First-principles data

Within DFT-PBE, KNb3O8 [Cmcm] is found to have a formation energy of -2.64 eV/atom.
Within r2SCAN+rVV10, spinel CdEr₂S₄ is found to have a lattice constant a of 11.109 Å. As measured, CdEr2S4 (Fd-3m) has a = 11.1 Å (spinel).